Simulation summary

Formula	System	Method	Remark	NQCC C_Q for ¹⁷O [MHz]
amorphous InGaZnO4	O atom (bonded to 3 Ga; 3.33 Å from the defect) at an O vacancy (charge +2; the missing O was bonded to 2 In and 1 Zn; nearest metals Zn at 2.0 Å, In at 2.1 Å, In at 2.3 Å, Zn at 2.7 Å and Zn at 3.1 Å)	HSE06 on r2SCAN geometries	such values missed their lab check; a learned potential made the glass	4.74